Hg2Ti5N4 (space group P-3m1) by DFT (r2SCAN) => mass per unit volume 8.63 g/cc, formation energy with respect to competing phases 41 meV atom⁻¹, cohesion energy 5.41 eV per atom, DOS(EF) 0.56 per eV per atom
RhSi (space group P63/mmc) by DFT (r2SCAN) => net spin moment 0.00 Bohr magnetons per atom
Li₂CdCl₄ (space group No. 65) by DFT (r2SCAN) => volume 20.8 Å^3/atom
LiAg₂VO₄ (space group No. 31) by DFT (r2SCAN) => volume 13.2 Å^3/atom
4-coordinated vacancy neighboring a pair of dopant atoms in Sn-doped polar HfO₂ for Δμ(O) = −2 eV by VASP (PBEsol, Makov-Payne) => relaxation energy of the first added electron 1.19 eV, optical trap depth E_opt for the first electron 3.54 eV, U parameter of the defect centre -0.368 eV
SrCaTi2O6 (space group Pmn21) by DFT (r2SCAN) => volume 11.6 Å^3/atom
CsRhPb₄ (001) surface (space group No. 125) by DFT-PBE => surface formation energy 0.18 J/m2
NdRuSi₂ (100) surface (space group No. 11) by RPBE => ΔE_ads of undissociated N₂ at the RPBE level -0.24 eV
TiS2Cl2 (space group C2/m), (001) surface by HSE06, with the vacuum from r2SCAN+rVV10 => HSE06 ionisation potential (IP) for the lowest-energy facet 6.65 eV, EA (HSE06) 4.74 eV
CaCo₂Si₂ (103) surface (space group No. 139), no spin by DFT (r2SCAN) => vacuum work function 3.85 eV
Y₃Zr₇Si₆ (space group No. 6) by DFT (r2SCAN) => net spin moment 0.00 Bohr magnetons per atom
CsCuAu₂S₂ (space group No. 12) by hybrid DFT (HSE06) => calculated minimum direct band gap 2.52 eV
MoGe₂ (100) surface (space group No. 62) by DFT (r2SCAN) => surface formation energy 1.92 J/m2
PbFCl-type CaHBr by DFT (r2SCAN) => formation energy per atom -1.53 eV per atom
Li₃BO₃ (space group No. 176) by r2SCAN+rVV10 => mass per unit volume 2.25 g/cc, formation energy with respect to competing phases 66 meV atom⁻¹, cohesion energy 5.19 eV per atom
LaYNi₄ (111) surface (space group No. 216), another cut, no spin by r2SCAN+rVV10 => surface formation energy 1.69 J/m2
MgTeO3 (space group Pnma) by r2SCAN+rVV10 => self-trapping energy for holes 0.31 eV, self-trapped hole (STH) level above Ev 1.13 eV
Bi2ZnTiO6 (space group I4mm) by r2SCAN+D4 => volume 13.2 Å^3/atom
CsBaAu4 (space group P6/mmm), (0001) surface, another cut by DFT (r2SCAN) => surface formation energy 0.48 J/m2
HgTh₂N₂ (space group No. 139) by DFT (r2SCAN) => net spin moment 0.00 Bohr magnetons per atom
Ir₇Al (space group No. 123) by DFT (r2SCAN) => formation energy per atom -0.21 eV per atom
KZrSe₂ (space group No. 166) by DFT-PBE => formation energy per atom -1.35 eV per atom
Na₂ZrBr₆ (0001) surface (space group No. 148), against: CdTe by r2SCAN+rVV10 => semilocal ionization energy 7.46 eV, EA (semi-local DFT) 4.36 eV
CaRh₂P₂ (102) surface (space group No. 139) by DFT (r2SCAN) => surface formation energy 0.93 J/m2